Formula & Space group & Method & ΔEf [eV atom⁻¹] \\
\hline
Sc₂HCl & P3m1, no. 156 & BEEF-vdW & -0.92 \\